Calculated properties

Calculations on FeIn2AlO6 (space group No. 146) with r2SCAN+U and HSE06 yield a highest electromechanical coupling k² in the thickness-shear mode of 4.0 %, a maximum effective transverse piezoelectric coefficient e_31,f of 0.32 C m⁻² and a largest piezoelectric energy harvesting (PEH) figure of merit of 0.83 GPa.